Computed values

vdW-DF-cx run on Cu3Au-type Cu3Pt (remark: doubtful) finished: Fermi velocity averaged over the Fermi surface = 6.283 10⁵ m/s
DFT (LDA) run on orthorhombic MoGeO4 in No. 65 finished: V/N = 10.0 Å^3/atom
AM05 run on orthorhombic Fe3Mo3ZrGe6 in No. 35 (remark: not the ground state; doubtful: it includes the strain energy of another functional's geometry) finished: ΔEf = -0.25 eV/atom
HSE06@PBE run on trigonal ordered ZnSe0.5Te0.5 in No. 156, +1% uniaxial strain along [0001] finished: calculated smallest direct gap = 1.188 eV [expt.: unstrained ZnSe0.5Te0.5 (alloy, F-43m): band gap 2.3 eV]